Within PBEsol, the band of the O-H stretch of hydrogen-bonded OH bonded to Ge (the lower in wavenumber of 2 such; one mode per cell) at the reacting site after the step Ge-O-H* + Hf(NMe2)4 → Ge-O-Hf(NMe2)3* + HNMe2 (earlier: GeCl4 binds at O-H and loses Cl as HCl, then H2O replaces the grafted group's Cl with OH, releasing HCl (three times)) on α-cristobalite SiO2(101) with 4.9 single silanols per nm² (1.6 nm² cell) (remark: not checked against measurements; the product may have lower forms; rough, from few k-points) is found to have an infrared intensity (per cell, summed over both in-plane directions) of 1200 km/mol.